DFT results

Q: What does r2SCAN+U shifted to the HSE06 gap give for Fe6OF11 (No. 38)?
A: The real part of the refractive index for E ∥ a at 589 nm is 1.79, the index of refraction along b at a wavelength of 589 nm is 1.64 and the refractive index for 589 nm light polarised parallel to the c-axis is 1.70.

Q: What does r²SCAN give for the La-Au-In compound La8Au2In (No. 12)?
A: The interband imaginary permittivity ε″ at 3 eV is 8.3 and the interband imaginary permittivity ε″ at 5 eV is 5.8.

Q: What does r2SCAN+U shifted to the HSE06 gap give for ZnFeAlO4 (Imma)?
A: The real part of the refractive index for E ∥ a at 589 nm is 2.05, the index of refraction along b at a wavelength of 589 nm is 1.98 and the refractive index for 589 nm light polarised parallel to the c-axis is 2.02.

Q: What does HSE06 give for K4Cu3H2As4O16 (No. 14)?
A: The max. abs. magnetic moment per Cu atom (within atomic spheres) is 0.77 Bohr magnetons.